Calculated properties

transition-state theory on r²SCAN+rVV10 (no better than guessing on published processes) run on clean W(110) compared with amorphous SiO2 with an OH density of 4.1 nm⁻², initial uptake of tricarbonyl(trimethylenemethane)ruthenium after the inhibitor aniline (100 Pa; a layer with a one-molecule gap in each cell wherever it stays), partial pressure of the precursor: 10 Pa (remark: this method missed its lab check on sticking probabilities; first steps on ideal surfaces, not a film's selectivity; one patch of a glass that a learned potential made; the limits are for a further step that takes 1 s or no time; the reference surface relaxed to a lower form; the slab has a lower form; this approach missed its lab check on selectivity; uptake on W(110) may be too high) finished: lower limit of log10 of the uptake rate on W(110) over that on SiO2 (250 °C) = 7.3, lower limit of log10 of the uptake rate on W(110) over that on SiO2 (350 °C) = 7.0, upper limit of log10 of the uptake rate on W(110) over that on SiO2 (250 °C) = 8.8, upper limit of log10 of the uptake rate on W(110) over that on SiO2 (350 °C) = 10.3